{"formula": "a-InGaZnO4 (cooling rate 270 K/ps)", "case": "Ga atom (neighbours O at 1.79, 1.89, 1.94, 2.06 and 2.11 Å; nearest metal Ga at 2.97 Å; 2.51 Å from the defect) at interstitial H (charge +1; as a hydroxyl; nearest metals Ga at 2.5 Å, Ga at 2.6 Å, Ga at 2.7 Å, In at 2.8 Å and Zn at 2.8 Å)", "xc": "r2SCAN", "remark": "not checked against measurements; a learned potential made the glass; without the cell's charged background, about 0.2 eV higher per unit of positive charge; with the core hole its sign may differ", "initial-state Ga 1s core-level binding energy shift relative to the Ga average in the defect-free film [eV]": 0.29, "Ga 1s binding energy shift in the initial-state approximation, relative to the same atom without the defect [eV]": 0.38}
{"formula": "a-Ga2O3", "case": "Ga atom (bonded to 5 O and 1 H; to 5 O without the defect; 2.08 Å from the defect) at an O vacancy holding two H (charge 0; as two H on metals; the missing O was bonded to 3 Ga; nearest metals Ga at 1.7 Å, Ga at 1.9 Å, Ga at 2.1 Å, Ga at 2.9 Å and Ga at 3.2 Å)", "xc": "r2SCAN", "remark": "not checked against measurements; a learned potential made the glass; with the core hole its sign may differ", "initial-state Ga 1s core-level binding energy shift relative to the Ga average in the defect-free film [eV]": 0.12, "Ga 1s binding energy shift in the initial-state approximation, relative to the same atom without the defect [eV]": 0.21}